DFT results

We ran GFN1-xTB (tight binding) on GaIn3N4 (Pm) (+2% biaxial strain in the (001) plane, other dimensions held) and found that its ΔE vs. the undeformed cell is 7.345 meV/atom and its average in-plane normal stress (+ tensile, − compressive) is 3.478 GPa.
When Fe2CaS4 (I41/amd, No. 141) (under 9 GPa) is calculated with PBEsol (remark: doubtful: the average over energy may be far from the value at the Fermi level itself, and can even change the other way), the electronic DOS in a window of about ±0.4 eV centered on the Fermi energy is 0.584 states/eV per atom.